Calculated properties

HSE06 predicts that a neutral Sb vacancy (site 1 of 3) in In2Al2PSb3 [Pm] (32-atom cell) has a calculated widest gap near the Fermi level of 0.382 eV and a calculated gap between filled and empty levels of 0.000 eV.
optB88-vdW predicts that Ru2Ir3Zn [P4/mmm] has a density of states within about 0.4 eV of the Fermi level of 0.784 states/eV per atom.
PET-OMat-S (machine-learned potential) predicts that SnSi3Ge2C2 [Pm] has a highest zone-centre vibration of the computed cell of 918.8 cm⁻¹.
r2SCAN-L gives a 2D slab of NbSn2S6 a work function of 6.03 eV.
r²SCAN gives Ir substituting for Mg in wurtzite MgTe [P63mc] (4.17% Ir) a net spin moment of the cell of 3 μB and a largest spin moment on one atom of 1.619 μB.
GGA-PBEsol predicts that the (1 0 0) Ca2Pd2In3 surface [C2/m] (film thickness 9.5 Å) has a surface energy of 0.91 J/m².
HSE06 gives the neutral v_Au defect (12-fold site) in SrAu3Sn2 [P-1] (periodic cell with 24 atoms) a density of states within about 0.4 eV of the Fermi level of 0.294 states/eV per atom.
HSE06 predicts that a neutral N interstitial in Ba2MgAg3Sn4 [P-4m2] (30-atom cell) has a density of states within about 0.4 eV of the Fermi level of 0.363 states/eV per atom.
TM predicts that the Ge_As defect (6-fold site) in Zn4As2Se [Cmcm] (1 of 8 replaced) (remark: doubtful: it includes the strain energy of another functional's geometry) has a substitution energy of 1.18 eV.
TM gives the neutral v_Sb defect in PtSbS [P213] (24-atom cell, chemical potentials of the pure elements) (remark: doubtful: it includes the strain energy of another functional's geometry) a formation energy of 2.39 eV.
HSE06 predicts that the (1 0 0) K2CuVSe4 surface [Fddd] (film thickness 5.5 Å) has a magnetic moment of 0.12 μB per atom.
r²SCAN predicts that the Ca_La defect in La4Sn3 [I-43d] (with 6.25% calcium) has a lattice constant a of 9.836 Å, a mean distance from the doped site to its 9 nearest neighbours of 3.547 Å and a change in volume per atom of -0.349 %.
r²SCAN gives MgCd4Se2Te3 [R3m] a calculated smallest direct gap of 0.829 eV.
HISS gives the Pb_Ge defect in FeAl6Ge2 [P31m] (1 of 12 replaced) (remark: doubtful: the cells may differ in a second way, such as a distortion that only some of them made, so their differences needn't come from the stated change) a density of states within about 0.4 eV of the Fermi level of 0.179 states/eV per atom.
AM05 predicts that BaSrFe2O6 [P4/mmm] has a density of states within about 0.4 eV of the Fermi level of 0.255 states/eV per atom, a spin polarisation near the Fermi level of -24.75 % and a largest spin moment on one atom of 2.939 μB.
HSE06 gives the F_O defect (4-fold site) in KNaGdTaO5 [P4/nmm] (1 of 20 replaced) a calculated widest gap near the Fermi level of 4.902 eV and a calculated gap between filled and empty levels of 0.000 eV.
r²SCAN gives the neutral Sn_Si defect (site 2 of 5) in SnSi11 [C222] (supercell of 48 atoms, under silicon-rich conditions) a formation energy of -0.13 eV.
r²SCAN predicts that the Zn_Co defect in Co2Pd5Ni4 [P2/m] (1 of 6 replaced) has a density of states within about 0.4 eV of the Fermi level of 0.981 states/eV per atom, a spin polarisation near the Fermi level of -61.45 %, a net spin moment of the cell of 23.24 μB and a largest spin moment on one atom of 2.058 μB.
HSE06 predicts that the (1 1 0) Nb4Ru surface [C2/m] (film thickness 12.7 Å) (remark: doubtful: it includes the strain energy of another functional's geometry) has a surface energy of 2.79 J/m².
rVV10 predicts that the Ce_Zr defect in ordered Zr0.5Ti0.5Se2 [P2/m] (1 of 4 replaced) has a density of states within about 0.4 eV of the Fermi level of 0.496 states/eV per atom.
GGA-PBEsol gives the (1 0 0) SrZnGa surface [Imm2] (film thickness 9.2 Å) a density of states within about 0.2 eV of the Fermi level of 0.556 states/eV per atom.
GGA-PBEsol predicts that CsRbK4O2Cl2 [P4/m] has a calculated band gap of 0.54 eV.
r2SCAN+SOC predicts that the (0 0 1) CsVS2 surface [C2/c] (film thickness 10.3 Å) has a magnetic moment of 0.38 μB per atom.
GGA-PBEsol predicts that RbKScSbTe4 [P2/m] has a bulk modulus of 31 GPa.
r²SCAN gives Au substituting for Ni in HfCoNiSi3 [R3m] (1 in 4) a density of states within about 0.4 eV of the Fermi level of 0.352 states/eV per atom.
optPBE-vdW predicts that the Bi_Sn defect (site 1 of 2) in NaLiSn2Br6 [R3] (1 of 6 replaced) has a net spin moment of the cell of 1 μB and a largest spin moment on one atom of 0.357 μB.
r²SCAN gives the Zn_Pd defect (site 4 of 4) in RhPt4Pd7 [P-3m1] (with 3.57% zinc) a lattice constant a of 2.755 Å, a lattice constant c of 27.15 Å, a mean distance from the doped site to its 12 nearest neighbours of 2.747 Å and a change in volume per atom of -0.282 %.
r2SCAN+D3(BJ)-ATM predicts that the N_C defect in TiTa2C2 [C2/c] (1 of 12 replaced) has a substitution energy of -1.38 eV.
LDA gives the neutral v_Cd defect in K4CdBi2 [R-3m] (periodic cell with 28 atoms) a net spin moment of the cell of 0.009 μB and a largest spin moment on one atom of 0.003 μB.
GGA-PBEsol gives the (1 0 0) CdZn2SSe2 surface [I-4m2] (film thickness 10.0 Å) a calculated band gap of 1.51 eV.
GGA-PBEsol predicts that Ni2Cu4Sn7Sb [Pm] has a density of states within about 0.4 eV of the Fermi level of 0.409 states/eV per atom.
r2SCAN+SOC predicts that the neutral v_In defect (site 2 of 3) in CaAg6In6 [C2/m] (26-atom cell, chemical potentials of the pure elements) (remark: doubtful: it includes the strain energy of another functional's geometry) has a formation energy of 0.98 eV.